{"formula": "reaction MoF6(g) + 2 (CH3)3CNH2(g) → Mo(s) + 2 CH3C(CH2)CH3(g) + N2(g) + 6 HF(g)", "xc": "CCSD(T) with measured sublimation enthalpies", "ΔH_rxn(298 K) [eV]": 1.16}